Simulation summary

With HSE06, we obtain for SrCl4(100) [P-1] (5.1 Å film) a surface energy of 0.11 J m-2.
Calculations on Pd substituting for Ti in rock-salt TiN [Fm-3m] (12.5% Pd) with HSE03 yield a density of electronic states g(E) within roughly 0.4 eV on either side of the Fermi level of 0.363 states/eV per atom.
Calculations on V3Ru(110) [Fm-3m] (10.4 Å film) with r²SCAN+SOC yield a density of electronic states g(E) within roughly 0.2 eV on either side of the Fermi level of 0.926 states/eV per atom.
Calculations on a substitutional Sn impurity at the In site (site 3 of 5) in In5GaP2Sb4 [P1] (1 in 10) with optB88-vdW yield a density of electronic states g(E) within roughly 0.4 eV on either side of the Fermi level of 0.161 states/eV per atom.
Calculations on ordered HgS0.5Te0.5 [Fdd2] with MACE-MPA-0 (machine-learned potential) yield a mean atomic volume of 31.9 Å^3/atom.
With r2SCAN, we obtain for a substitutional Fe impurity at the Zn site (site 2 of 2) in CaZn2O3 [P3m1] (1 in 8) (remark: doubtful: the moment doesn't fit the electron count, so bands are partly filled on this k-mesh) a cell spin magnetic moment of 4.375 Bohr magnetons and a maximum local spin moment of 3.747 Bohr magnetons.
Calculations on a neutral vacancy on the Ba sublattice (14-fold site) in Ba3Al5 [P63/mmc] (32-atom cell) with MS-B86bl yield a density of electronic states g(E) within roughly 0.4 eV on either side of the Fermi level of 0.485 states/eV per atom.
With r²SCAN+D3(BJ)-ATM, we obtain for Mg4Cu2Zn(0001) [R-3m] (7.0 Å film) (remark: doubtful) a density of electronic states g(E) within roughly 0.2 eV on either side of the Fermi level of 0.355 states/eV per atom.